Simulation summary

| crystal | case | method | remark | result |
|---|---|---|---|---|
| gaseous Co(tBu-dad) | name: (1,4-di-tert-butyl-1,4-diazabutadiene)cobalt | r²SCAN-D4//ωB97X-D3(BJ) | not checked against measurements; a ground state's spin is unsure | vertical IP 5.47 eV; IP_ad 5.39 eV; EA_adiab 0.99 eV; negative-ion vertical detachment energy 1.03 eV |
| gaseous Ta(NEt)I3 | name: (ethylimido)triiodotantalum | PBE0-D3(BJ)//ωB97X-D3(BJ) | not checked against measurements | vertical IP 8.73 eV; IP_ad 8.61 eV; EA_adiab 1.64 eV |
| gaseous MoCp2Cl | name: chlorobis(cyclopentadienyl)molybdenum | PBE0-D3(BJ)//ωB97X-D3(BJ) | not checked against measurements | vertical IP 6.30 eV; EA (vertical) 0.64 eV; EA_adiab 1.03 eV; negative-ion vertical detachment energy 1.29 eV |
| gaseous Ru(allyl)2(CO) | name: bis(allyl)(carbonyl)ruthenium | PBE0-D3(BJ)//ωB97X-D3(BJ) | not checked against measurements | vertical IP 7.69 eV; IP_ad 6.86 eV; EA (vertical) 0.39 eV; EA_adiab 0.80 eV; negative-ion vertical detachment energy 1.20 eV |
| gaseous FeCl2(CO)3 | name: tricarbonyldichloroiron | B2GP-PLYP-D3(BJ)//ωB97X-D3(BJ) | not checked against measurements; a ground state's spin is unsure | vertical IP 9.03 eV; IP_ad 8.71 eV |
| gaseous GaMe2(Me-amd) | name: (N,N'-dimethylacetamidinato)dimethylgallium | ωB97M-V//ωB97X-D3(BJ) | not checked against measurements | vertical IP 7.70 eV; IP_ad 7.38 eV |
| gaseous WBr5 | name: tungsten pentabromide | B2GP-PLYP-D3(BJ)//ωB97X-D3(BJ) | not checked against measurements | vertical IP 7.98 eV; IP_ad 7.99 eV; EA (vertical) 3.04 eV; EA_adiab 3.29 eV; negative-ion vertical detachment energy 3.36 eV |
| gaseous Si2H5 | name: disilanyl radical | r²SCAN-D4//ωB97X-D3(BJ) | not checked against measurements | vertical IP 8.51 eV; EA (vertical) 1.07 eV; EA_adiab 1.71 eV; negative-ion vertical detachment energy 2.31 eV |
| gaseous As(iPr)Cl2 | name: dichloro(isopropyl)arsine | CCSD(T)//ωB97X-D3(BJ) | - | vertical IP 9.56 eV |
| gaseous ZrCl4(PMe3) | name: tetrachloro(trimethylphosphine)zirconium | ωB97M-V//ωB97X-D3(BJ) | not checked against measurements | vertical IP 9.45 eV; IP_ad 8.46 eV; EA (vertical) 0.94 eV; EA_adiab 1.42 eV; negative-ion vertical detachment energy 1.77 eV |
| gaseous CF3CH2I | name: 1,1,1-trifluoro-2-iodoethane | PBE0-D3(BJ)//ωB97X-D3(BJ) | - | vertical IP 9.84 eV; IP_ad 9.74 eV |
| gaseous SeO(OH) | name: hydroxooxoselenium | PBE0-D3(BJ)//ωB97X-D3(BJ) | not checked against measurements | vertical IP 9.31 eV; IP_ad 9.13 eV; EA (vertical) 0.99 eV; EA_adiab 1.32 eV; negative-ion vertical detachment energy 1.52 eV |
| gaseous GaMe(OH)2 | name: dihydroxo(methyl)gallium | ωB97M-V//ωB97X-D3(BJ) | not checked against measurements | vertical IP 11.04 eV; IP_ad 10.02 eV; EA_adiab 0.14 eV; negative-ion vertical detachment energy 1.17 eV |
| gaseous GaMeBr | name: bromo(methyl)gallium | B2GP-PLYP-D3(BJ)//ωB97X-D3(BJ) | not checked against measurements | vertical IP 7.91 eV; IP_ad 6.82 eV; EA (vertical) 1.40 eV; EA_adiab 1.92 eV; negative-ion vertical detachment energy 2.32 eV |
| gaseous ScCl3(C2H4) | name: trichloro(ethylene)scandium | r²SCAN-D4//ωB97X-D3(BJ) | not checked against measurements | vertical IP 10.40 eV; adiabatic ionisation energy to the rearranged cation 9.98 eV; EA (vertical) 1.26 eV; EA_adiab 2.06 eV; negative-ion vertical detachment energy 2.79 eV |
| gaseous GaClI2 | name: chlorodiiodogallium | PBE0-D3(BJ)//ωB97X-D3(BJ) | - | vertical IP 9.58 eV |
| gaseous Ge(allyl)2 | name: bis(allyl)germanium | PBE0-D3(BJ)//ωB97X-D3(BJ) | not checked against measurements | vertical IP 7.74 eV; IP_ad 7.29 eV; adiabatic EA with rearrangement of the anion 0.52 eV; vertical detachment energy (VDE) of the structurally rearranged anion 1.14 eV |
| gaseous WMe6 | name: hexamethyltungsten | ωB97M-V//ωB97X-D3(BJ) | not checked against measurements | vertical IP 8.79 eV; adiabatic ionisation energy to the rearranged cation 5.87 eV; EA (vertical) 1.13 eV; EA_adiab 1.66 eV; negative-ion vertical detachment energy 1.76 eV |
| gaseous YCl3 | name: yttrium trichloride | PBE0-D3(BJ)//ωB97X-D3(BJ) | not checked against measurements | vertical IP 10.98 eV; IP_ad 10.40 eV; EA (vertical) 1.46 eV; EA_adiab 1.54 eV; negative-ion vertical detachment energy 1.72 eV |
| gaseous WHCl5 | name: pentachlorohydridotungsten | PBE0-D3(BJ)//ωB97X-D3(BJ) | not checked against measurements | vertical IP 10.30 eV; adiabatic ionisation energy to the rearranged cation 7.45 eV; EA (vertical) 3.26 eV; EA_adiab 3.69 eV; negative-ion vertical detachment energy 3.92 eV |
| gaseous Zn(nPr) | name: propylzinc | ωB97M-V//ωB97X-D3(BJ) | not checked against measurements | vertical IP 6.96 eV; IP_ad 6.85 eV; EA (vertical) 0.69 eV; EA_adiab 0.82 eV; negative-ion vertical detachment energy 0.88 eV |
| gaseous Sr(O2CH) | name: (formato)strontium | PBE0-D3(BJ)//ωB97X-D3(BJ) | not checked against measurements | vertical IP 5.29 eV; IP_ad 5.16 eV; EA (vertical) 0.74 eV; EA_adiab 0.77 eV; negative-ion vertical detachment energy 0.84 eV |
| gaseous TiCl4(NH3) | name: amminetetrachlorotitanium | r²SCAN-D4//ωB97X-D3(BJ) | not checked against measurements | vertical IP 10.29 eV; IP_ad 9.66 eV; EA (vertical) 1.66 eV; EA_adiab 2.19 eV; negative-ion vertical detachment energy 2.49 eV |
| gaseous SeO2Br2 | name: dibromodioxoselenium | PBE0-D3(BJ)//ωB97X-D3(BJ) | not checked against measurements | vertical IP 11.29 eV; EA (vertical) 2.54 eV; EA_adiab 3.82 eV; negative-ion vertical detachment energy 4.64 eV |
| gaseous CBr2 | name: dibromomethylene | PBE0-D3(BJ)//ωB97X-D3(BJ) | - | vertical IP 9.41 eV; IP_ad 8.62 eV |
| gaseous Sn(allyl)Cl3 | name: (allyl)trichlorotin | ωB97M-V//ωB97X-D3(BJ) | not checked against measurements | vertical IP 9.68 eV; adiabatic ionisation energy to the rearranged cation 9.03 eV; EA (vertical) 0.39 eV; adiabatic electron affinity for forming the anion as weakly bound fragments 2.03 eV |
| gaseous [AlI3]2 | name: aluminium triiodide dimer | r²SCAN-D4//ωB97X-D3(BJ) | this method's mean absolute error is over its lab check's limit | vertical IP 8.44 eV |
| gaseous PhCN | name: benzonitrile | CCSD(T)//ωB97X-D3(BJ) | - | vertical IP 9.91 eV; IP_ad 9.71 eV; EA_adiab 0.03 eV |
| gaseous SiBr3 | name: tribromosilyl radical | B2GP-PLYP-D3(BJ)//ωB97X-D3(BJ) | not checked against measurements | vertical IP 8.64 eV; EA (vertical) 2.08 eV; EA_adiab 3.04 eV; negative-ion vertical detachment energy 3.75 eV |
| gaseous Cu(vtms) | name: (vinyltrimethylsilane)copper | r²SCAN-D4//ωB97X-D3(BJ) | not checked against measurements | vertical IP 6.26 eV; adiabatic ionisation energy to the rearranged cation 5.51 eV; EA (vertical) 0.43 eV; adiabatic electron affinity for forming the anion as weakly bound fragments 0.83 eV; anion VDE (anion is a weakly bound complex of fragments) 1.46 eV |
| gaseous Ru(allyl)2 | name: bis(allyl)ruthenium | ωB97M-V//ωB97X-D3(BJ) | not checked against measurements; a ground state's spin is unsure | vertical IP 6.97 eV; IP_ad 6.47 eV; EA_adiab 1.12 eV |
| gaseous Co(allyl)(CO)2 | name: (allyl)dicarbonylcobalt | PBE0-D3(BJ)//ωB97X-D3(BJ) | not checked against measurements; the double hybrid and the other functionals disagree | vertical IP 6.95 eV; IP_ad 6.78 eV; EA_adiab 0.91 eV |